AlB3NP3 (Pm)
functional: GFN1-xTB (tight binding)
density of electronic states g(E) within roughly 0.2 eV on either side of the Fermi level: 0.042 states/eV per atom

monoclinic C14H4Te12 (P21)
functional: rVV10
remark: without LO-TO splitting
top zone-centre optical mode: 3046 cm^-1

RbNbP2O8 (C2/m)
functional: PET-OMAD-S (machine-learned potential)
average volume per atom: 16.1 Å^3/atom

tetragonal Mg4CuGa intermetallic (I422)
functional: r²SCAN
density of electronic states g(E) within roughly 0.2 eV on either side of the Fermi level: 0.340 states/eV per atom

tetragonal Ir2CoPt intermetallic (P4mm), UUDD spin arrangement
functional: WC
net magnetic moment μ: 0.00 μB/atom

GaAl6NAs6 (Cm), -2.4% uniaxial strain along [100]
functional: r²SCAN
length of lattice vector a: 16.32 Å
length of lattice vector b: 3.923 Å
c-axis length: 9.502 Å
D_calc: 4.049 g/cm3
average nearest-neighbour interatomic distance: 2.293 Å
smallest first-neighbour distance of nitrogen: 1.914 Å

rhombohedral Mg2YPO6 (R3)
functional: DD-r²SCANH
calculated smallest valence-to-conduction band gap at the same k-point: 8.346 eV

rhombohedral HfTa2VC3 (hafnium tantalum vanadium carbide) (R3m)
functional: OFR2
remark: doubtful: it includes the strain energy of another functional's geometry
heat of formation: -0.64 eV/atom